Compound, Symmetry, Functional, Result
ZrAs2O7, "P21/c, no. 14", DFT-r2SCAN, Vzz at the Zr nucleus 1.44 ×10²¹ V/m²; quadrupole asymmetry parameter for zirconium 0.71; magnitude of the Zr quadrupole coupling constant 6.12 MHz; highest zero-field quadrupole resonance frequency of the Zr nuclei 1.70 MHz
Al2Si4O12, "P-1, no. 2", r2SCAN+rVV10, Vzz at the Al nucleus -0.85 ×10²¹ V/m²; quadrupole asymmetry parameter for aluminum 0.95; magnitude of the Al quadrupole coupling constant 3.00 MHz; highest zero-field quadrupole resonance frequency of the Al nuclei 0.800 MHz